Task: estimate the HSE06 result for a vacancy of Sn next to interstitial H in rutile SnO2 in P42/mnm (charge -2, spin 1/2, about C1 symmetry, nucleus: Sn with 6 O at 2.06 to 2.08 Å, 3.58 Å from the atom with the most spin) (remark: the isotropic part lacks core polarization).
Answer: smallest-magnitude ¹¹⁹Sn A-tensor principal component 19.1 MHz, intermediate-magnitude principal value of the ¹¹⁹Sn hyperfine tensor 21.0 MHz and A(¹¹⁹Sn) principal value (largest in magnitude) 22.1 MHz